First-principles data

With RPBE, we obtain for TaN (tantalum(III) nitride) (P-6m2, hexagonal) (structure type WC, [2-1-10] tensile test at a constant 4 GPa confining pressure, otherwise relaxed, stress and strain zeroed after hydrostatic loading) (remark: not checked against measurements) a tensile σ_ideal (first true-stress peak) of 61.3 GPa and an engineering strain at the peak of the tensile stress–strain curve of 25 %.

Calculations on the reaction Ru(tmm)(CO)3 → Ru(CO)3* + tmm* (Ru(tmm)(CO)3 = tricarbonyl(trimethylenemethane)ruthenium) on bare C54 TiSi2(001) surface (at a gas pressure of 10 Pa, in a 1.57 nm² simulation cell) with transition-state theory on rev-vdW-DF2//r²SCAN+rVV10 (remark: this method missed its lab check on sticking probabilities; from a constrained structure, not a true saddle; the slab has a lower form; with estimated vibrations) yield a log₁₀ of the net reaction rate per surface site (s⁻¹) at 150 °C, side reactions ignored of 4.2, a log₁₀ of the net reaction rate per surface site (s⁻¹) at 250 °C, side reactions ignored of 4.2, a log₁₀ of the net reaction rate per surface site (s⁻¹) at 350 °C, side reactions ignored of 4.1 and a log₁₀ of the net reaction rate per surface site (s⁻¹) at 450 °C, side reactions ignored of 4.1.

With RPBE on rescaled rev-vdW-DF2 geometries, we obtain for B_Al in CuAl2(001) (θ phase, Al termination, depth 2.3 Å) (B shifts off the site during geometry optimization) (remark: the same calculation in rev-vdW-DF2 missed its lab check on pure metals; metastable, as a structure with a displaced host atom lies lower; reference state: run without spin, though it may be magnetic) a segregation energy relative to the equivalent site 4.7 Å below the surface (negative if this site is favored) of 0.07 eV.

Calculations on a rhodium interstitial defect in beta-trisilicon tetranitride (ground-state structure at each charge state q) with DFT-HSE06 (remark: not checked against measurements) yield a transition level ε(+1/0) measured from the VBM of 3.12 eV, a pressure coefficient of ε(+1/0) − EV of 1 meV/GPa and a d[EC − ε(+1/0)]/dP of 13 meV/GPa.

With scalar-relativistic r²SCAN, we obtain for a free pair of neutral beryllium and nickel atoms (lab energies for Be on stationary Ni, classical scattering off the repulsive wall of the lowest electronic state found) (remark: not checked against measurements) a −(1/N)(dE/dx)_n at E = 115 eV of 43.1 eV Å², a −(1/N)(dE/dx)_n at E = 346 eV of 70.9 eV Å², a −(1/N)(dE/dx)_n at E = 1154 eV of 99.8 eV Å² and a −(1/N)(dE/dx)_n at E = 3461 eV of 119 eV Å².

Calculations on hydroxylated monoclinic ZrO2(-111), with 2.3 terminal OH, 2.3 bridging OH and 2.3 H2O per nm² with r²SCAN+rVV10 (remark: a thin slab's edges, which may be those of its other face) yield an E_VBM − E_vac of -6.65 eV and a vacuum-aligned conduction band minimum of -2.24 eV.

With ωB97X-D3(BJ), we obtain for gaseous HfF3⁺ (singlet, cation of: hafnium trifluoride) a Hirshfeld charge on Hf of 1.54 e and a net charge on each F atom from Hirshfeld population analysis of -0.18 e.

With ωB97M-V//PBE0-D3(BJ), we obtain for the gas-phase reaction Os(CO)5 → Os(CO)4 + CO (remark: this method missed its lab check; may be wrong, to judge by measurements) a bond dissociation energy at 298 K (as an enthalpy) of 179.9 kJ mol⁻¹, a reaction Gibbs free energy at 298 K and 1 bar of 133 kJ mol⁻¹, a reaction Gibbs free energy at 500 K and 1 bar of 100 kJ mol⁻¹ and a reaction Gibbs free energy at 700 K and 1 bar of 67 kJ mol⁻¹.

With scalar-relativistic Hartree-Fock, we obtain for a free pair of neutral gallium and krypton atoms (state: lowest found, energy reference: free atoms) (remark: not checked against measurements) an interaction energy at a separation of 2 Å of 4.104 eV, an interaction energy at a separation of 2.2 Å of 2.331 eV, an interaction energy at a separation of 2.4 Å of 1.360 eV, an interaction energy at a separation of 2.6 Å of 0.803 eV, an interaction energy at a separation of 2.8 Å of 0.475 eV and an interaction energy at a separation of 3 Å of 0.279 eV.

With HSE06-D3(BJ)//r²SCAN+rVV10, we obtain for the reaction In(CH3)3(g) → In(CH3)2* + CH3* (dissociative adsorption) at the two atoms of one dimer (bare As and bare As) on clean GaAs(001)-β2(2×4) (upper dimer, 2.55 nm² supercell) (remark: r2SCAN+rVV10 missed its lab check on barriers) an activation barrier relative to the adsorbed state of 1.25 eV, a ΔETS with reactants at infinite separation as reference of 0.39 eV, a barrier for the reverse reaction of 2.13 eV and an energetic span δE, max(Ej − Ei) with state j after state i of 1.25 eV.

Calculations on thermal ALD of RhSi on Si-terminated MnP-type RhSi(011) (axes b < a < c) from Rh(acac)(CO)2, then SiHCl3, then H2 (doses: 10 Pa for 2 s then 100 Pa for 10 s then 100 Pa for 10 s, with 5 s purges, acac: acetylacetonate) with a mean-field microkinetic model on rev-vdW-DF2 (worse than guessing on published processes) (remark: this model missed its lab check; growth from the precursor alone may be false; the precursor already loosens a ligand as it lands; the model has no sink for the precursor's carbon, so any that stays limits growth; some by-products' volatility is assumed; no growth of RhSi, with solid SiO2 favoured; that may be false, as this functional puts deposition too far uphill; deposition starts late, within 200 more cycles) yield a net GPC (Rh, 300 °C) of 0.00 atoms/nm² and a net GPC (Si, 300 °C) of 0.00 atoms/nm².

Calculations on the aqueous oxidation of the Ge-Si bond of GeH-Si at a corner of a ten-atom cage cut from silicon and capped with H, as on a (111) face, with Si elsewhere (a cluster model of SiGe) by HO2⁻ (3 more waters included explicitly, 1 mol dm⁻³ etchant, oxidation proceeds stepwise) with PBE0-D3(BJ)/SMD//B3LYP-D4 (remark: this method missed its lab check) yield a Gibbs free energy of association of the separated reactants into the reactant complex at 25 °C of 35.4 kJ mol⁻¹, a ΔG of TS1 for Si-O bond formation at 25 °C with respect to the separate reactants of 45.5 kJ mol⁻¹, a free energy ΔG_int at 25 °C of the reaction intermediate prior to bond scission relative to the free reactants of 10.5 kJ mol⁻¹, a Gibbs energy of the second transition state relative to the separated reactants (Ge-O forms, Ge-Si breaks and O-O breaks, 25 °C) of 38.7 kJ/mol and a ΔGPC relative to isolated reactants (T = 25 °C) of -366.9 kJ mol⁻¹.